{"compound": "monoclinic HfO₂", "space_group": "P2₁/c", "system": "Hᵢ-Ca_Hf pair, charge 0, spin 1/2, about C1 symmetry, nucleus: O with 2 Hf at 2.07 to 2.12 Å, 1 O at 2.31 Å and 1 Ca at 2.48 Å, with the most spin", "method": "DD-PBE0 on HSE06 geometries", "remark": "this charge is never the stable one", "isotropic ¹⁷O hyperfine coupling a [MHz]": -51.8, "axial ¹⁷O hyperfine coupling b (A∥ = a + 2b) [MHz]": -96.5, "quadrupole coupling eQVzz/h of ¹⁷O [MHz]": -10.9, "net spin on the atom (in its Voronoi cell) [electrons]": 0.624}
{"compound": "monoclinic ZrO2", "space_group": "P21/c", "system": "F on O's site next to Ge on Zr's site, charge 0, spin 1/2, on the O site with 3 Zr at a mean 2.09 Å, about C1 symmetry, nucleus: O with 1 Ge at 1.92 Å and 2 Zr at 2.09 to 2.11 Å, 1.92 Å from the atom with the most spin", "method": "PBEsol on HSE06 geometries", "remark": "this charge is never the stable one", "isotropic ¹⁷O hyperfine coupling a [MHz]": -30.9, "axial ¹⁷O hyperfine coupling b (A∥ = a + 2b) [MHz]": -12.5, "quadrupole coupling eQVzz/h of ¹⁷O [MHz]": -2.94, "net spin on the atom (in its Voronoi cell) [electrons]": 0.082}
{"compound": "alpha-Al₂O₃", "space_group": "R3̄c", "system": "Cd_Al defect, charge 0, spin 1/2, about C1 symmetry, nucleus: O with 3 Al at 1.81 to 1.93 Å and 1 Cd at 2.06 Å, 2.99 Å from the atom with the most spin", "method": "HSE06", "isotropic ¹⁷O hyperfine coupling a [MHz]": -3.84, "axial ¹⁷O hyperfine coupling b (A∥ = a + 2b) [MHz]": -9.58, "quadrupole coupling eQVzz/h of ¹⁷O [MHz]": 2.12, "field-gradient asymmetry η": 0.42, "net spin on the atom (in its Voronoi cell) [electrons]": 0.051, "net s spin on the atom (in its PAW sphere) [electrons]": 0.001}
{"compound": "rutile GeO₂", "system": "Cr_Ge defect, charge +1, spin 1/2, about D2h symmetry, nucleus: O with 1 Cr at 1.84 Å and 2 Ge at 1.90 to 1.96 Å, 1.84 Å from the atom with the most spin, mean of 4 alike", "method": "r2SCAN on HSE06 geometries", "remark": "in a test radical the isotropic part was over 25% off the all-electron value", "isotropic ¹⁷O hyperfine coupling a [MHz]": 6.90, "axial ¹⁷O hyperfine coupling b (A∥ = a + 2b) [MHz]": 9.85}
{"compound": "tetragonal SrTiO₃", "system": "Co_Ti defect, charge +1, spin 1, about C1 symmetry, nucleus: O with 1 Ti at 1.88 Å, 1 Co at 1.99 Å and 3 Sr at 2.68 to 2.77 Å, 1.99 Å from the atom with the most spin", "method": "PBEsol on HSE06 geometries", "remark": "a lower, rearranged state exists; some of the distortion may be the host's own", "isotropic ¹⁷O hyperfine coupling a [MHz]": -0.91, "axial ¹⁷O hyperfine coupling b (A∥ = a + 2b) [MHz]": 0.36, "quadrupole coupling eQVzz/h of ¹⁷O [MHz]": -4.24, "net spin on the atom (in its Voronoi cell) [electrons]": -0.014}
{"compound": "hafnium zirconium oxide (HfZrO₄)", "space_group": "Pc", "system": "S_O defect, polar orthorhombic phase, Hf and Zr in alternate (001) planes, charge +3, spin 1/2, on the O site with 2 Hf and 1 Zr at a mean 2.11 Å, about C1 symmetry, nucleus: O with 1 S at 1.64 Å, 2 Hf at 2.22 to 2.31 Å and 1 Zr at 2.53 Å, 1.64 Å from the atom with the most spin", "method": "DD-PBE0 on HSE06 geometries", "remark": "this charge is never the stable one", "isotropic ¹⁷O hyperfine coupling a [MHz]": -7.97, "axial ¹⁷O hyperfine coupling b (A∥ = a + 2b) [MHz]": -9.87, "quadrupole coupling eQVzz/h of ¹⁷O [MHz]": -9.77, "net spin on the atom (in its Voronoi cell) [electrons]": 0.049}
{"compound": "ZrSiO4", "space_group": "I41/amd", "system": "La on Zr's site, charge +1, spin 1, about C1 symmetry, nucleus: O with 1 Si at 1.60 Å, 1 Zr at 2.14 Å and 1 La at 2.44 Å, 2.43 Å from the atom with the most spin", "method": "PBEsol on HSE06 geometries", "remark": "the defect's images may have set the spin's place", "isotropic ¹⁷O hyperfine coupling a [MHz]": -1.48, "axial ¹⁷O hyperfine coupling b (A∥ = a + 2b) [MHz]": -8.68, "quadrupole coupling eQVzz/h of ¹⁷O [MHz]": 3.34, "net spin on the atom (in its Voronoi cell) [electrons]": 0.110}
{"compound": "alpha-quartz SiO₂", "space_group": "P3₂21", "system": "P_Si-Hf_Si pair, charge 0, spin 1/2, about C1 symmetry, nucleus: O with 1 P at 1.58 Å and 1 Hf at 1.98 Å, 1.58 Å from the atom with the most spin", "method": "DD-PBE0 on HSE06 geometries", "remark": "this charge is never the stable one", "isotropic ¹⁷O hyperfine coupling a [MHz]": -10.2, "axial ¹⁷O hyperfine coupling b (A∥ = a + 2b) [MHz]": -3.19, "quadrupole coupling eQVzz/h of ¹⁷O [MHz]": -5.71, "net spin on the atom (in its Voronoi cell) [electrons]": 0.017}